{"formula": "K2HfRuO6", "sg": "Fm-3m", "case": "in the K2NbRuO6 lattice", "xc": "r²SCAN", "nearest-neighbor distance averaged over all atoms [Å]": 2.086, "mean distance between the hafnium site and the 6 closest atoms [Å]": 2.039}
{"formula": "Rh2Cu", "sg": "I4/mmm", "case": "in the Au2Cu lattice", "xc": "r²SCAN", "nearest-neighbor distance averaged over all atoms [Å]": 2.739, "mean distance between the rhodium site and the 12 closest atoms [Å]": 2.788}
{"formula": "NbNi2Ga", "sg": "Fm-3m", "case": "on the lattice of VNi2Ga", "xc": "r²SCAN", "nearest-neighbor distance averaged over all atoms [Å]": 2.486, "mean distance between the niobium site and the 8 closest atoms [Å]": 2.486}
{"formula": "Hg4Se3Te", "sg": "Pmm2", "case": "in the Cd4Se3Te lattice", "xc": "r²SCAN", "nearest-neighbor distance averaged over all atoms [Å]": 2.680, "mean distance between the mercury site and the 4 closest atoms [Å]": 2.703}
{"formula": "NaGeAs", "sg": "R3m", "case": "in the NaGeP lattice", "xc": "r²SCAN", "nearest-neighbor distance averaged over all atoms [Å]": 2.634, "mean distance between the arsenic site and the 3 closest atoms [Å]": 2.449}
{"formula": "Rb2Na2SeTe", "sg": "P4mm", "case": "in the Cs2Na2SeTe lattice", "xc": "r²SCAN", "nearest-neighbor distance averaged over all atoms [Å]": 3.290, "mean distance between the rubidium site and the 9 closest atoms [Å]": 3.843}
{"formula": "La4Pt3O8", "sg": "I4/mmm", "case": "in the La4Ni3O8 lattice", "xc": "r²SCAN", "nearest-neighbor distance averaged over all atoms [Å]": 2.161, "mean distance between the platinum site and the 4 closest atoms [Å]": 1.990}
{"formula": "Zn6TiO8", "sg": "Fm-3m", "case": "uniaxial strain ∥ [111]: +1.5%, transverse dimensions constant", "xc": "r²SCAN", "nearest-neighbor distance averaged over all atoms [Å]": 2.057, "shortest Ti nearest-neighbour distance [Å]": 1.968, "longest Ti–neighbour distance in the first coordination sphere [Å]": 1.968}
{"formula": "Nb2CrMn", "sg": "Fm-3m", "case": "uniaxial strain ∥ [001]: +2%, transverse dimensions constant", "xc": "r²SCAN", "nearest-neighbor distance averaged over all atoms [Å]": 2.674, "shortest Cr nearest-neighbour distance [Å]": 2.674, "longest Cr–neighbour distance in the first coordination sphere [Å]": 2.674}
{"formula": "RbGaPH", "sg": "P6_3mc", "case": "in the RbAlPH lattice", "xc": "r²SCAN", "nearest-neighbor distance averaged over all atoms [Å]": 2.098, "mean first-shell distance at the Ga site [Å]": 1.635}
{"formula": "InGa3PBi3", "sg": "Pmm2", "case": "in the InGa3PSb3 lattice", "xc": "r²SCAN", "nearest-neighbor distance averaged over all atoms [Å]": 2.590, "mean distance between the bismuth site and the 4 closest atoms [Å]": 2.700}
{"formula": "AlGe2Sb", "sg": "I-42d", "case": "+1.6% (001) biaxial strain, out-of-plane dimension fixed", "xc": "HSE06", "nearest-neighbor distance averaged over all atoms [Å]": 2.571, "shortest Ge nearest-neighbour distance [Å]": 2.531, "longest Ge–neighbour distance in the first coordination sphere [Å]": 2.690}
{"formula": "MgVO3", "sg": "Cmcm", "case": "uniaxial strain ∥ [001]: -3%, transverse dimensions constant", "xc": "HSE06", "nearest-neighbor distance averaged over all atoms [Å]": 1.804, "shortest V nearest-neighbour distance [Å]": 1.633, "longest V–neighbour distance in the first coordination sphere [Å]": 1.633}
{"formula": "Na3BiS4", "sg": "I-42m", "case": "in the Ag3BiS4 lattice", "xc": "r²SCAN", "nearest-neighbor distance averaged over all atoms [Å]": 2.469, "mean distance between the sodium site and the 4 closest atoms [Å]": 2.575}
{"formula": "LuScB2O6", "sg": "R-3", "case": "in the LuAlB2O6 lattice", "xc": "r²SCAN", "nearest-neighbor distance averaged over all atoms [Å]": 1.500, "mean distance between the scandium site and the 6 closest atoms [Å]": 2.032}
{"formula": "GaS", "sg": "R-3m", "case": "+2.25% shear strain between [1-100] and [0001]", "xc": "r2SCAN+D3(BJ)", "nearest-neighbor distance averaged over all atoms [Å]": 2.328, "shortest S nearest-neighbour distance [Å]": 2.328, "longest S–neighbour distance in the first coordination sphere [Å]": 2.329}
{"formula": "NaRb2TlF6", "sg": "R-3", "case": "-2.25% (0001) biaxial strain, out-of-plane dimension fixed", "xc": "r²SCAN", "nearest-neighbor distance averaged over all atoms [Å]": 2.310, "shortest Na nearest-neighbour distance [Å]": 2.188, "longest Na–neighbour distance in the first coordination sphere [Å]": 2.188}
{"formula": "Lu2AlSi2", "sg": "Immm", "case": "in the Hf2AlSi2 lattice", "xc": "r²SCAN", "nearest-neighbor distance averaged over all atoms [Å]": 2.541, "mean distance between the lutetium site and the 15 closest atoms [Å]": 3.068}
{"formula": "Ga2PBi", "sg": "P-4m2", "case": "in the Ga2PSb lattice", "xc": "r²SCAN", "nearest-neighbor distance averaged over all atoms [Å]": 2.456, "mean distance between the bismuth site and the 4 closest atoms [Å]": 2.629}
{"formula": "LiSeO3F", "sg": "C2/m", "case": "on the lattice of LiSO3F", "xc": "r2SCAN+D3(BJ)", "nearest-neighbor distance averaged over all atoms [Å]": 1.669, "mean distance between the selenium site and the 4 closest atoms [Å]": 1.636}
{"formula": "MgNi2Zn3", "sg": "P6/mmm", "case": "in the MgPd2Zn3 lattice", "xc": "r²SCAN", "nearest-neighbor distance averaged over all atoms [Å]": 2.625, "mean distance between the nickel site and the 6 closest atoms [Å]": 2.596}
{"formula": "CaMnS2O8", "sg": "C2/m", "case": "in the CaCoS2O8 lattice", "xc": "HSE06", "nearest-neighbor distance averaged over all atoms [Å]": 1.592, "mean distance between the manganese site and the 6 closest atoms [Å]": 2.167}
{"formula": "ε-indium monoselenide", "case": "uniaxial strain ∥ [0001]: -3%, transverse dimensions constant", "xc": "HSE06+D3", "nearest-neighbor distance averaged over all atoms [Å]": 2.636, "shortest Se nearest-neighbour distance [Å]": 2.635, "longest Se–neighbour distance in the first coordination sphere [Å]": 2.636}
{"formula": "Sr3La4O9", "sg": "R32", "case": "in the Ba3La4O9 lattice", "xc": "r²SCAN", "nearest-neighbor distance averaged over all atoms [Å]": 2.401, "mean first-shell distance at the Sr site [Å]": 2.659}
{"formula": "YCoAl2", "sg": "Cmcm", "case": "+1.5% uniaxial strain along [100], other dimensions held", "xc": "r²SCAN", "nearest-neighbor distance averaged over all atoms [Å]": 2.535, "shortest Al nearest-neighbour distance [Å]": 2.457, "longest Al–neighbour distance in the first coordination sphere [Å]": 2.778}
{"formula": "Pb6S5", "sg": "C2/m", "case": "+2% (001) biaxial strain, out-of-plane dimension fixed", "xc": "r²SCAN", "nearest-neighbor distance averaged over all atoms [Å]": 2.981, "shortest S nearest-neighbour distance [Å]": 2.975, "longest S–neighbour distance in the first coordination sphere [Å]": 3.026}
{"formula": "NiCuZnAl", "sg": "P4mm", "case": "on the lattice of PdCuZnAl", "xc": "r²SCAN", "nearest-neighbor distance averaged over all atoms [Å]": 2.557, "mean distance between the nickel site and the 14 closest atoms [Å]": 2.738}
{"formula": "MgZnSeS", "sg": "P1", "case": "in the MgCdSeS lattice", "xc": "HSE06", "nearest-neighbor distance averaged over all atoms [Å]": 2.477, "mean distance between the zinc site and the 4 closest atoms [Å]": 2.541}
{"formula": "Hg4Se2STe", "sg": "Pm", "case": "in the Cd4Se2STe lattice", "xc": "PBEsol", "nearest-neighbor distance averaged over all atoms [Å]": 2.595, "mean distance between the mercury site and the 4 closest atoms [Å]": 2.654}
{"formula": "Na2TlInBr4", "sg": "P2/m", "case": "+3% uniaxial strain along [100], other dimensions held", "xc": "HSE06", "nearest-neighbor distance averaged over all atoms [Å]": 3.133, "shortest Br nearest-neighbour distance [Å]": 3.056, "longest Br–neighbour distance in the first coordination sphere [Å]": 3.383}
{"formula": "Nb3Ru4Ag", "sg": "I4/mmm", "case": "on the lattice of Nb3Ru4Cu", "xc": "r²SCAN", "nearest-neighbor distance averaged over all atoms [Å]": 2.635, "mean distance between the silver site and the 14 closest atoms [Å]": 2.879}
{"formula": "Cd4Pb2SSe5", "sg": "P3m1", "case": "on the lattice of Cd4Hg2SSe5", "xc": "r²SCAN", "nearest-neighbor distance averaged over all atoms [Å]": 2.633, "mean distance between the lead site and the 4 closest atoms [Å]": 2.832}